| Crystal | Symmetry | Case | Method | Remark | Result |
|---|---|---|---|---|---|
| CuEuGa3 | I4mm | (100) surface, 6.3 Å thick layer | HISS | not the ground state | magnetization M 1.45 μB per atom |
| Hf2N3Zr2 | C2/m | (110) surface, 9.2 Å thick layer | rev-vdW-DF2 | - | workfunction 3.52 eV |